DFT results

We ran r2SCAN+D3(BJ) on carbon tetraiodide (space group Fdd2) and found that its E$_{form}$ is 0.25 eV per atom. We ran vdW-DF3-opt2 on Zn4S3Te (space group Pm) and found that its E$_{form}$ is -0.72 eV per atom. When CaSe$_2$ (space group C2/c) is calculated with r2SCAN meta-GGA, the E$_{form}$ is -1.45 eV per atom. We ran PET-OMat-S (machine-learned potential) on Cd$_4$Pd$_2$GaAl (space group P-6m2) and found that its E$_{form}$ is -0.32 eV per atom.